First-principles data

With rev-vdW-DF2//r²SCAN+rVV10, we obtain for the reaction N-Ta(NH2)2(NMe2)2* + NH3 → N-Ta(NH2)3(NMe2)* + HNMe2 (co-reactant's ligand exchange; following N-H* + Ta(NMe2)5 → N-Ta(NMe2)4* + HNMe2 and then N-Ta(NMe2)4* + NH3 → N-Ta(NH2)(NMe2)3* + HNMe2 and then N-Ta(NH2)(NMe2)3* + NH3 → N-Ta(NH2)2(NMe2)2* + HNMe2; the grafted Ta is bonded to one NH of the surface) on β-Si3N4(0001) slab with 6.0 NH2 and 6.0 NH surface sites per nm² (lateral cell size 1.50 nm²) (remark: not checked against measurements) an adsorption energy before reaction (negative if bound) of -0.41 eV, a reaction energy (from the separated reactants to the separated products) of 0.04 eV and a reaction energy (from the separated reactants to the adsorbed products, before desorption) of 0.20 eV.

Calculations on the etch step *Cu + *OH + HBr(g) → *Cu-Br + H2O(g) (HBr turning OH into H2O; once the site has reacted with 1 HBr) on pristine Cu2O(111) (1.24 nm² slab model) with HSE06-D3(BJ)//r²SCAN+rVV10 (remark: not checked against measurements; the surface is metastable, as it has a lower form) yield an adsorption energy before reaction (negative if bound) of -0.99 eV, a reaction energy (from the separated reactants to the separated products) of -1.25 eV, a reaction energy (from the separated reactants to the adsorbed products, before desorption) of -1.95 eV and a desorption energy of the gaseous product of 0.71 eV.

Calculations on the reaction O-SnCl3* + NH3 → O-SnCl2(NH2)* + HCl (co-reactant's ligand exchange; following O-H* + SnCl4 → O-SnCl3* + HCl; the grafted Sn is bonded to one O of the surface) on α-cristobalite SiO2(101) surface with 4.9 single silanol groups/nm² (lateral cell size 1.63 nm²) with HSE06-D3(BJ)//r²SCAN+rVV10 (remark: not checked against measurements) yield an adsorption energy before reaction (negative if bound) of -1.36 eV, a reaction energy (from the separated reactants to the separated products) of 0.46 eV, a reaction energy (from the separated reactants to the separated products, at the best site found) of 0.42 eV, a reaction energy (from the separated reactants to the adsorbed products, before desorption) of -0.04 eV and a desorption energy of the gaseous product of 0.50 eV.

With HSE06-D3(BJ)//r²SCAN+rVV10 with a CCSD(T) cluster correction, we obtain for the etch step (*Si)GeH2(OH) + H(g) → *Si• + GeH3(OH)(g) (H• breaking the last Ge-Si back bond, from the Ge side) on slab of Si(111) whose top-layer atoms are each capped with one H (1.15 nm² slab model) (remark: not checked against measurements) an adsorption energy before reaction (negative if bound) of -0.01 eV, a reaction energy (from the separated reactants to the separated products) of -0.76 eV, a reaction energy (from the separated reactants to the adsorbed products, before desorption) of -1.04 eV and a desorption energy of the gaseous product of 0.28 eV.

With r²SCAN+rVV10, we obtain for the etch step (*Ge)2(*GeH)Ge• + CHF3(g) → (*Ge)2(*GeH)GeF + CHF2(g) (the dangling bond taking F from CHF3) on H/Ge(100)-(2×1) with H-Ge-Ge-H dimers (1.28 nm² slab model) (remark: not checked against measurements) an adsorption energy before reaction (negative if bound) of -0.21 eV, a reaction energy (from the separated reactants to the separated products) of 0.59 eV, a reaction energy (from the separated reactants to the adsorbed products, before desorption) of 0.37 eV and a desorption energy of the gaseous product of 0.22 eV.

With HSE06-D3(BJ)//r²SCAN+rVV10, we obtain for the reaction O-H* + Zr(NMe2)4 → O-Zr(NMe2)3* + HNMe2 (first ligand exchange) on hydroxylated m-HfO2(-111) surface bearing 2.3 terminal and 2.3 bridging OH plus 2.3 H2O per nm² (lateral cell area of 1.31 nm²) (remark: not checked against measurements; other bonds change too) an adsorption energy before reaction (negative if bound) of -1.63 eV, a reaction energy (from the separated reactants to the separated products) of -2.04 eV and a reaction energy (from the separated reactants to the adsorbed products, before desorption) of -1.79 eV.

With r²SCAN+rVV10, we obtain for the reaction O-H* + Si2Cl6 → O-Si(SiCl3)Cl2* + HCl (first ligand exchange; SiCl3 = trichlorosilyl) on hydroxylated cubic bixbyite In2O3(111) with 3.4 bridging OH groups per nm² (lateral cell area of 1.78 nm²) (remark: not checked against measurements; a more strongly bound state lies off this path) an adsorption energy before reaction (negative if bound) of -1.60 eV.

Calculations on the reaction AlMe3 → AlMe2* + Me* (dissociative adsorption) on clean Ag(111) (lateral cell area of 1.15 nm²) with r²SCAN+rVV10 (remark: not checked against measurements) yield an adsorption energy before reaction (negative if bound) of -0.92 eV and a reaction energy (from the separated reactants to the product) of -0.07 eV.